First-principles data

Compound, Symmetry, Case, Functional, Remark, Result
trigonal K₂PdNiH₆, "P3̄m1, no. 164", -, LDA, -, density of states within about 0.4 eV of the Fermi level 0.104 states/eV per atom
monoclinic Cs₂Rb₂Ag₂PAs, "Pm, no. 6", -, MACE-MPA-0 (machine-learned potential), -, shear modulus (Hill average) 7.71 GPa; Young's modulus (Hill average) 20.24 GPa; highest zone-centre vibration of the computed cell 279.9 cm⁻¹; energy of mixing from Cs4Ag2PAs and Rb4Ag2PAs in the Amm2 structure 1.892 meV/atom; Poisson's ratio (Hill average) 0.312; longitudinal speed of sound in a polycrystal 2.495 km/s
NiCu7Zn4, P-1, "Fe substituting for Cu (next to 7 Cu, 2 Ni and 3 Zn), 1 in 14", GGA-PBEsol, -, density of states within about 0.4 eV of the Fermi level 0.401 states/eV per atom; spin polarisation near the Fermi level -20.21 %; net spin moment of the cell 3.16 μB; largest spin moment on one atom 2.634 μB
Pd2CuSn, Pmmm, -, HSEsol+SOC, -, volume 15.0 Å³ per atom
TiNb4Mo5, P4/mmm, -, rVV10, doubtful: it includes the strain energy of another functional's geometry, energy of formation -0.07 eV per atom
tetragonal Ti₂Ag₃, "P4/nmm, no. 129", "(100) facet, 10.0 Å film", HSE06, doubtful: it includes the strain energy of another functional's geometry, surface energy 1.44 J/m²
TaMo3W4B4, Amm2, -, GGA-PBEsol, -, energy of formation -0.38 eV per atom
tetragonal PdNi₅Se₈, "I4̄m2, no. 119", "neutral antisite Se on the Ni sublattice (Se_{Ni}) (6-fold site), 28-atom cell, from the pure elements", GGA-PBEsol, -, defect formation energy 2.08 eV
tetragonal Sr₄YTe₅, "I4/m, no. 87", "(110) facet, 14.5 Å film", GGA-PBEsol, -, density of states within about 0.2 eV of the Fermi level 0.306 states/eV per atom
orthorhombic InAl₂GaAs₂P₂, "Pmm2, no. 25", -, HSE06, -, mean distance from Al to its 4 nearest neighbours 2.421 Å
AgNi2GaF8, Cmmm, "neutral Ag-on-Ni antisite, 24-atom cell", r²SCAN+rVV10, "doubtful: the moment doesn't fit the electron count, so bands are partly filled on this k-mesh", net spin moment of the cell 6.118 μB; largest spin moment on one atom 1.774 μB
tetragonal MnPt₂Al, "P4/mmm, no. 123", "(110) facet, 16.1 Å film", GGA-PBEsol, not the ground state, calculated band gap 0.00 eV
PtSeO3, P21/m, -, rev-vdW-DF2, -, energy of formation -0.63 eV per atom
orthorhombic NiSnSb, "Pmn2₁, no. 31", "(010) facet, 10.9 Å film", r²SCAN+rVV10, -, surface energy 1.50 J/m²
monoclinic SrRuPb₂O₆, "P2₁/c, no. 14", "(001) facet, 4.1 Å film", GGA-PBEsol, -, mean distance to the nearest neighbour 2.006 Å; distance between the film's outermost nuclei 3.455 Å; shortest distance between two atoms 1.753 Å
monoclinic Sc₂CoSi₂, "C2/m, no. 12", -, HSE06, -, density of states within about 0.4 eV of the Fermi level 0.486 states/eV per atom